NbSe$_3$Tl (001) [P2$_1$2$_1$2$_1$] / r2SCAN+rVV10 / surface energy 0.28 J/m2
(C$_2$H$_6$)(CH$_4$)(HCl)$_2$(PBrF$_2$) [P1], (11-1) facet / r2SCAN+rVV10 / surface energy 0.08 J/m2
BC$_2$Y$_2$ (103) [I4/mmm] / PBEsol / surface energy 1.83 J/m2
Bi$_2$O$_7$Ti$_2$ (01-11) [P3$_1$] / r²SCAN / surface energy 0.81 J/m2
CsNbO2F2 [Amm2], (100) surface / r²SCAN / surface energy 0.21 J/m2
BLuO$_3$ (10-10) [P6$_3$/m] / r²SCAN / surface energy 1.12 J/m2
ZnHfN2 [Pna21], (001) surface / r²SCAN (remark: may be polar) / surface energy 1.96 J/m2
AuFe$_4$Pd$_3$ (100) [I4/mmm] / r²SCAN / surface energy 1.87 J/m2
Ag3In8Ga [C2], (130) surface / r²SCAN / surface energy 0.63 J/m2
Ge$_2$N$_6$TiZn$_3$ (310) [Pna2$_1$] / r²SCAN (remark: may be polar) / surface energy 1.79 J/m2
BGe$_2$Os$_3$Sc$_3$ (010) [Pnma] / r²SCAN / surface energy 1.73 J/m2
LiMg$_6$O$_8$Sc (210) [Fm-3m] / r2SCAN+rVV10 / surface energy 1.91 J/m2
H$_3$NiSr (100) [Cmcm] / r²SCAN / surface energy 0.70 J/m2
GaGe$_2$Mn$_3$Ti$_3$ (0001) [P-62m] / r²SCAN / surface energy 1.96 J/m2
Suzuki-type Br$_8$Li$_6$Mg (210) / r²SCAN / surface energy 0.25 J/m2
MgAl3 [P3m1], (10-11) surface / r²SCAN / surface energy 0.88 J/m2